Computed values

When TiSi₂O₆ (No. 21) (at the lattice parameters of GeSi₂O₆) is calculated with DFT (LDA), the average nearest-neighbour interatomic distance is 1.618 Å and the Ti-site bond length averaged over the 4 nearest neighbours is 1.764 Å.